First-principles data

1. W5Si3 [I4/mcm], interstitial W, in an open site, not as a dumbbell, lowest such form found: PBEsol + dilute-defect thermodynamics with r²SCAN vibrations (remark: not checked against measurements) log10 of the equilibrium concentration per lattice site at 400 °C (stoichiometric crystal) -41.3, log10 of the equilibrium concentration per lattice site at 400 °C (0.2 at.% excess Si) -43.5, log10 of the equilibrium concentration per lattice site at 400 °C (0.2 at.% excess W) -40.2